DFT results

| compound | case | functional | remark | log10[uptake rate on Cu(111) / uptake rate on SiO<sub>2</sub>] at 250 °C | log10[uptake rate on Cu(111) / uptake rate on SiO<sub>2</sub>] at 350 °C |
|---|---|---|---|---|---|
| clean Cu(111) compared with amorphous SiO<sub>2</sub> with an OH density of 4.1 nm⁻² | initial uptake of Hf(NO3)4 after the inhibitor acetylacetone (enol) (100 Pa; a full layer wherever it stays), at 10 Pa precursor | transition-state theory on r²SCAN+rVV10 (no better than guessing on published processes) | this method missed its lab check on sticking probabilities; first steps on ideal surfaces, not a film's selectivity; one patch of a glass that a learned potential made; the slab has a lower form; this approach missed its lab check on selectivity; uptake on Cu(111) may be too high | 2.6 | 3.2 |